Q: What does DD-PBE0 on HSE06 geometries give for the O_i defect in cubic yttrium oxide (charge -1, spin 1/2, about C1 symmetry, nucleus: Y with 6 O at 2.24 to 2.32 Å, 3.96 Å from the atom with the most spin) (remark: this charge is never the stable one; the isotropic part lacks core polarization)?
A: The isotropic HFCC of ⁸⁹Y is -0.91 MHz and the ⁸⁹Y dipolar hyperfine coupling constant T (A∥ = A_iso + 2T) is -0.68 MHz.